BiSbSe3, nanosheet by PBEsol -> theoretical largest eigenvalue gap in the neighborhood of the Fermi level 0.572 eV, theoretical E_gap (HOMO-LUMO) 0.572 eV
SnS2 (I-42d) by PBE (remark: doubtful: it includes the strain energy of another functional's geometry) -> ΔE_f -0.3 eV per atom [lab value: SnS2 (P-3m1): formation enthalpy = -153.6 kJ/mol (298 K)]
AlInO3 (R3m) by PBE (remark: without LO-TO splitting) -> highest Γ-point phonon frequency 629 cm-1
NiIrGeSi(1 0 0) (Pmn2_1), 3.5 Å film by PET-OMat-S (machine-learned potential) -> surface formation energy 1.2 J m⁻²
Al2GaSrAs(11-20) (P3m1), 8.5 Å film by PBEsol -> surface formation energy 0.6 J m⁻²
InAlSc4N6(0 1 0) (Cmmm), 20.2 Å film by PET-MAD-S 1.6+D3(BJ) (machine-learned potential) -> surface formation energy 1.5 J m⁻²
Ta2Br5Cl3 (Cm), neutral Li_i defect, 30-atom cell, from the pure elements by PBE+D3(BJ) -> formation energy E_f -1.9 eV
Cu2O (Pn-3m) by LAK -> theoretical smallest direct gap 0.992 eV [lab value: band gap = 2.17 eV (0 K)]
Ga2In4As2PSb3 (C2) by PET-MAD-S 1.6 (machine-learned potential) -> shear modulus (VRH average) 27.20 GPa, VRH Young's modulus 69.40 GPa, highest zone-center phonon frequency of the computed cell 315.1 cm-1, mixing energy relative to In4Ga2P3Sb3 and In4Ga2As3Sb3 in the C2 structure -0.882 meV/atom, Poisson's ratio (Voigt–Reuss–Hill average) 0.276, Vickers hardness predicted by an empirical model 4.108 GPa
SnGeBi2Sb2Te8 (C2/m) by r2SCAN -> ΔE_f 0.0 eV per atom
CuAu-ordered AlGaAs2 (P-4m2) by r2SCAN -> mixing energy relative to AlAs and GaAs in the F-43m structure 3.408 meV/atom
Co (Fm-3m) by PBEsol -> magnetic moment 1.7 μ_B/atom [lab value: saturation moment per atom = 1.7 μB (fcc, bulk phase value)]